First-principles data

formula  space group  case  method  remark  result
Fe2Co3PtNi6  Pm  +1% biaxial strain in the (010) plane  GGA-PBEsol  -  lattice constant a 5.039 Å; lattice constant b 3.469 Å; lattice constant c 7.964 Å; density 10.48 g/cm³; mean distance to the nearest neighbour 2.462 Å; shortest distance from Co to its first shell of neighbours 2.455 Å
Ti2Si3C5  P3m1  +1% uniaxial strain along [0001], other dimensions held  GGA-PBEsol  doubtful  mean electronic relative permittivity 11.85; long-wavelength refractive index (mean over directions) 3.442
barium aluminum tantalate  P4/mmm  -  GGA-PBE  -  computed band gap 0.95 eV
BaPbZr2O6  P4/mmm  -  LDA  doubtful  mean electron mass 0.90 m_e
Li3InGa2S6  -  sheet  r²SCAN+rVV10  -  electron affinity 4.36 eV
Cu3IBr2  P-3m1  -  GGA-PBE  -  volume 21.1 Å³/atom
Pb3ZnO4  Cm  -  rev-vdW-DF2  -  mean electron mass 0.59 m_e
tungsten mononitride  F-43m  -  MACE-MPA-0 (machine-learned potential)  -  energy relative to the wurtzite structure 265.9 meV/atom
Sc3In2N5  C2/m  -2.25% uniaxial strain along [001]  GGA-PBE  -  volume 11.9 Å³/atom
FeCoB2  Pmn2_1  +1.5% biaxial strain in the (010) plane  LAK  -  net moment 0.73 μB/atom
La2NiO4  I4/mmm  -  GGA-PBE  -  net moment 0.16 μB/atom
MgSi2  P-3m1  -  GGA-PBE  without LO-TO splitting  top optical phonon 431 cm-1
W2CrReO12  Imm2  -  PET-OMat-S (machine-learned potential)  without LO-TO splitting  top optical phonon 1000 cm-1
Ba2GdAg5Se6  C2/m  -  PBE+U  -  net moment 0.50 μB/atom
Ti3W2Al11  P4mm  -  RPBE  doubtful: the average over energy may be far from the value at the Fermi level itself, and can even change the other way  density of states within about 0.4 eV of the Fermi level 0.406 states/eV per atom
NbW3S7Se  Pm  -2% biaxial strain in the (001) plane  PBE+D3(BJ)  -  volume 17.3 Å³/atom
In4PAsSb2  R3m  +1.5% shear strain between [1-100] and [0001]  GGA-PBEsol  -  mean distance to the nearest neighbour 2.669 Å; shortest distance from P to its first shell of neighbours 2.544 Å; longest distance from P to its first shell of neighbours 2.649 Å
Cd4SSeTe2  P3m1  P3m1 order with 10% unlike pairs  GGA-PBE  -  volume 32.0 Å³/atom
low-temperature 4H-strontium manganese trioxide  -  +3% biaxial strain in the (001) plane  GGA-PBEsol  not the ground state  longest distance from O to its first shell of neighbours 1.966 Å; strain normal to the (001) plane -1.474 %
TaMoS4  P-6m2  +3.6% biaxial strain in the (0001) plane, other dimensions held  RPBE  -  computed band gap 0.00 eV
In2Ga5AlN8  P3m1  -0.8% biaxial strain in the (0001) plane  PBE+D3(BJ)  -  computed smallest direct gap 0.503 eV
Ba3ZrHf2O9  P4/mmm  -  MACE-MPA-0 (machine-learned potential)  without LO-TO splitting  top optical phonon 736 cm-1
SnSiGe2O8  C2/m  C2/m order with 33% unlike pairs  rigid-ion Morse (force field)  -  shear modulus (Hill average) 141.4 GPa; Young's modulus (Hill average) 361.1 GPa; highest zone-centre vibration of the computed cell 972.6 cm⁻¹; energy relative to the P-1 order 19.98 meV/atom; Poisson's ratio (Hill average) 0.277; longitudinal speed of sound in a polycrystal 8.775 km/s
SiGe  R-3m  on the lattice of SiSn  GFN1-xTB (tight binding)  -  bulk modulus 46 GPa